DFT results

formula  space group  case  theory  workfunction [eV]
barium iridium germanide (Ba₃Ir₄Ge₁₆)  I4/mmm  (001) slab  r2SCAN+rVV10  2.33
RuSn₂SrBa₃O₁₀  Cmmm  (010) slab  r2SCAN meta-GGA  2.54
Tl₂Ge₂O₇  Fd3̄m  (211) slab  r2SCAN meta-GGA  6.46
tantalum platinum silicide (TaPtSi)  Pnma  (210) slab  r2SCAN meta-GGA  4.69
CoNiSi2  Pmn21  (100) surface  r2SCAN meta-GGA  4.69
In2Al2C  R-3m  (01-18) surface  r2SCAN meta-GGA  3.99
lanthanum nickel phosphide (LaNi₂P₂)  I4/mmm  (103) slab, spin polarisation off  r2SCAN meta-GGA  3.39
Ir-Ga compound Ir₃Ga  P6₃/mmc  (213̄0) slab  r2SCAN meta-GGA  4.97
LiMg2Ni  Fm-3m  (210) surface, no spin  r2SCAN meta-GGA  3.22
Mg4Ti6O4N5  Cmmm  (010) surface  r2SCAN meta-GGA  1.62
HfTi2SbN2  P63/mmc  (0001) surface  r2SCAN meta-GGA  5.24
ZrTe3  P21/m  (001) surface  r2SCAN+D4  4.97
RhPt3Sb4  P-3m1  (10-11) surface  r2SCAN meta-GGA  4.71
CuAl2-type NiZr₂  -  (101) slab, spin polarisation off  r2SCAN meta-GGA  3.52
lithium tantalum boride (LiTa₄B₅)  Cmcm  (110) slab  r2SCAN meta-GGA  4.08
scandium titanium nitride (ScTi₅N₃)  C2/m  (010) slab  DFT (PBEsol)  3.13
hafnium nickel silicide (Hf₃Ni₄Si₄)  Immm  (015) slab, spin polarisation off  r2SCAN meta-GGA  4.27
Ta4SeS  P4/nmm  (001) surface  DFT-LDA  3.93
cobalt nickel boride (CoNiB)  P4/mbm  (112) slab  r2SCAN meta-GGA  4.64
nickel telluride (NiTe₃)  P2/m  (001) slab, spin polarisation off  r2SCAN+rVV10  4.74
LuTiSi  P4/nmm  (001) surface  DFT (PBEsol)  3.13
Ni5B3  I4/mcm  (102) surface, no spin  r2SCAN meta-GGA  5.11
yttrium germanide (Y₅Ge₄)  Cmce  (010) slab  r2SCAN meta-GGA  2.95
platinum rhenium nitride (PtReN₂)  P6₃/mmc  (213̄0) slab  DFT (PBEsol)  4.83
titanium gallium oxide (Ti₂Ga₂O)  R3̄m  (011̄5) slab  r2SCAN meta-GGA  3.57
Sc4ZrN4  I4/m  (310) surface  r2SCAN meta-GGA  2.52
Ni3Sn-type lanthanum trialuminide  P6₃/mmc  (101̄1) slab  r2SCAN meta-GGA  3.86
Ac2NTe  P4/nmm  (102) surface  DFT (PBEsol)  2.70
VW4Ge2Si  I4/mcm  (211) surface  DFT (PBEsol)  4.61
radium tantalum oxide (RaTaO₃)  Pm3̄m  (211) slab  r2SCAN meta-GGA  2.55
lithium copper selenide (LiCu₂Se₂)  P4̄2₁m  (101) slab  r2SCAN meta-GGA  5.05
Fe-Rh-Zn compound FeRh₂Zn  P4/mmm  (102) slab  r2SCAN meta-GGA  4.64